## In3Al2P3As2 (space group Imm2), -2% biaxial strain in the (001) plane
r2SCAN meta-GGA results
frequency of the lowest Γ-point optical mode (negative values denote imaginary frequencies): 46.81 cm⁻¹